Formula	Symmetry	Case	Theory	Remark	Result
zincblende Si0.5Ge0.5	-	F interstitial defect adjacent to a Ge vacancy defect (F_{i}–Vac_{Ge}), an ordered alloy, charge -2, spin 1/2, about Cs symmetry, nucleus: Si with 1 F at 1.62 Å and 3 Si at 2.33 to 2.34 Å, part of the defect, 4.12 Å from the atom with the most spin	r2SCAN on HSE06 geometries	the isotropic part lacks core polarization	isotropic ²⁹Si hyperfine coupling a -0.82 MHz; axial ²⁹Si hyperfine coupling b (A∥ = a + 2b) -0.50 MHz
dissociation of GaHI into GaH and I in the gas phase	-	-	CCSD(T)//ωB97X-D3(BJ)	not checked against measurements	bond dissociation energy at 0 K 1.60 eV
gas-phase dissociative electron attachment e⁻ + InMe(OSiH3) → In(OSiH3)⁻ + CH3	-	-	ωB97M-V//ωB97X-D3(BJ)	not checked against measurements	thermochemical threshold energy at 0 K 0.24 eV
hexagonal titanium	P63/mmc	in tension along [10-10], other stresses relaxed	DFT-PBEsol	not checked against measurements; in r2SCAN the structure is unstable, or nearly so, even before it's strained; sensitive to the electronic smearing; earlier instabilities weren't tested	engineering tensile strain at the peak stress 20 %
monoclinic (P21/c) ZrO2 with Yb on 18.8% of the cation sites and compensating vacancies on 4.69% of the O sites	-	stress-free, one quasi-random Zr26Yb6O61 cell	DFT-PBEsol	not checked against measurements; the polar phase is strongly distorted; the monoclinic phase is strongly distorted	energy relative to the polar Pca21 phase -24.5 meV per formula unit
Ir(111)-(2×2) with 0.25 ML of O in fcc sites	-	surface O atom (bonded to H, and to P of the adsorbate; 1.8 Å above the adsorbate-free surface's top heavy atom) beside reacted PH3 (split into HP (on Ir and O), OH (with O from the slab, with no bond to the surface) and H (on Ir)), coverage 0.98 per nm²	RPBE ΔSCF on r2SCAN+rVV10 geometries	its lab check passed, but had no case like this; other products may be lower	core-level O 1s binding energy (from the Fermi level, calibrated to one measured line) 531.96 eV
post-reaction complex in the gas-phase reaction of MoCl5 with SiH(NH2)3 to give MoHCl4 and SiCl(NH2)3	-	doublet; second reactant: a molecular model of a hydride on nitride; surface modeled: silicon nitride	ωB97X-D3(BJ)	-	entropy at 298 K and 1 bar relative to the separated reactants -180.3 J/(mol K); Mo-N distance (additional bond between the two reactants) 2.33 Å; Mo-N Mayer bond order (additional bond between the two reactants) 0.43; total Hirshfeld charge on the first reactant's atoms -0.26 e; net spin population on the first reactant's atoms 1.01
an isolated pair of neutral N and Ti atoms	-	lowest electronic state found, head-on collision, by centre-of-mass energy	scalar-relativistic ωB97M-V	not checked against measurements	distance of closest approach (at 1000 eV) 0.3446 Å; distance of closest approach (at 3000 eV) 0.2118 Å
aluminum antimonide	-	Ta interstitial defect (Ta_{i})	G₀W₀@r2SCAN + r2SCAN+rVV10 relaxation energies	a lower state may be missing; spin-orbit coupling matters here, and is left out; less sure for a partly filled d or f shell; not converged with the cell's size; not checked against measurements	transition level above valence band (0/-1) 1.52 eV
bixbyite In2O3	Ia-3	Hf migration by the vacancy mechanism, path: the lowest for long-range travel, on In's site, paired with a vacancy of In, charge -2	DFT (r2SCAN)	not checked against measurements	lowest principal value of the saddle's elastic dipole less the ground state's orientation average (positive if it expands the crystal) -12.5 eV; middle principal value of the saddle's elastic dipole less the ground state's orientation average (positive if it expands the crystal) 1.1 eV; highest principal value of the saddle's elastic dipole less the ground state's orientation average (positive if it expands the crystal) 4.8 eV
bare monoclinic HfO2(-111)	-	Cl atom (bonded to 2 Hf of the surface) of the adsorbed product of the step MoO2Cl2 → MoO2Cl* + Cl*, coverage 0.76 per nm²	HSE06 ΔSCF on r2SCAN+rVV10 geometries	its lab check passed, but had no case like this; the product may have lower forms	core-level Cl 2p3/2 binding energy (from the vacuum level of the adsorbate-free surface, calibrated to one measured line) 203.46 eV
1T-hafnium disulfide	-	Mo interstitial defect (Mo_{i})	hybrid DFT (HSE06)	a lower state may be missing; a less sure level; this method missed its lab check on levels	emission width at 300 K (electron capture at charge +3) 0.35 eV
one Cd atom on free-standing monolayer 1H-MoSe2 with one Mo vacancy	-	-	rev-vdW-DF2 on r2SCAN+rVV10 geometries	the same calculation in r2SCAN+rVV10 missed its lab check	binding energy (at its deepest site, against the free atom, positive if bound) 1.73 eV; energy relative to an adatom on the pristine sheet (at its deepest site) -1.56 eV
the reaction SiHBr3* → SiBr3* + H* on Si-terminated Mo3Si(110)	-	-	harmonic transition-state theory on RPBE//rev-vdW-DF2	the barrier may be too low, as DFT didn't follow the whole path; it probably has a faster way to split	log10 of the backward rate constant in s⁻¹ (300 °C, per site at unit coverages) 1.3; log10 of the reaction probability per collision from the gas (300 °C) -10.9
Sc(N(CH3)2)2 adsorbed on Al/Sc-terminated Al3Sc(111)	-	-	RPBE//rev-vdW-DF2	the same calculation in rev-vdW-DF2 missed its lab check	formation energy (against Sc(s), CH4(g), NH3(g) and H2(g)) 3.22 eV
single H substituting for one O in amorphous In–Ga oxide of composition In:Ga = 1:2	-	charge +1, with H bonded to Ga at 1.58 Å, and 2.64 Å from the nearest O	DFT (r2SCAN)	a learned potential made the glass; this method's wavenumbers just missed their lab check	highest harmonic wavenumber of H 1806 cm-1; Bader charge of H -0.44 e